DFT (r2SCAN) run on Sr2AgNpO6 in No. 12 finished: O 2p electron count per atom (filled states) = 4.8, mean energy of the filled oxygen 2p states measured from the valence band edge = -3.06 eV
DFT (r2SCAN) run on LaMgB5O10 in No. 14 finished: La 5d electron count per atom (filled states) = 1.1, mean energy of the filled lanthanum 5d states measured from the valence band edge = -2.75 eV, La 4f electron count per atom (filled states) = 0.2, mean energy of the filled lanthanum 4f states measured from the valence band edge = -1.80 eV, B 2p electron count per atom (filled states) = 1.1, mean energy of the filled boron 2p states measured from the valence band edge = -5.05 eV
DFT (r2SCAN) run on LaY5Rh6 in No. 71 finished: Rh 4d electron count per atom (filled states) = 8.4, normalized first moment of the occupied Rh 4d projected density of states about E_F = -2.40 eV
DFT (r2SCAN) run on Mg2Ni2In in No. 71 finished: Ni 3d electron count per atom (filled states) = 9.0, normalized first moment of the occupied Ni 3d projected density of states about E_F = -1.67 eV, In 5s electron count per atom (filled states) = 1.5, normalized first moment of the occupied In 5s projected density of states about E_F = -6.24 eV, In 5p electron count per atom (filled states) = 3.1, normalized first moment of the occupied In 5p projected density of states about E_F = -3.23 eV
DFT (r2SCAN) run on IrGa2Al in No. 63 finished: Al 3p electron count per atom (filled states) = 1.7, normalized first moment of the occupied Al 3p projected density of states about E_F = -4.54 eV
DFT (r2SCAN) run on Bi3Ga5O12 in No. 230 finished: Ga 4p electron count per atom (filled states) = 0.7, mean energy of the filled gallium 4p states measured from the valence band edge = -4.09 eV, O 2p electron count per atom (filled states) = 5.0, mean energy of the filled oxygen 2p states measured from the valence band edge = -2.88 eV
DFT (r2SCAN) run on La2NiIr3Si4 in No. 115 finished: Ir 5d electron count per atom (filled states) = 8.1, normalized first moment of the occupied Ir 5d projected density of states about E_F = -3.25 eV, Si 3p electron count per atom (filled states) = 2.8, normalized first moment of the occupied Si 3p projected density of states about E_F = -3.84 eV
DFT (r2SCAN) run on CsK2Sc(PO4)2 in No. 164 finished: P 3p electron count per atom (filled states) = 1.1, mean energy of the filled phosphorus 3p states measured from the valence band edge = -4.82 eV, O 2p electron count per atom (filled states) = 5.1, mean energy of the filled oxygen 2p states measured from the valence band edge = -2.53 eV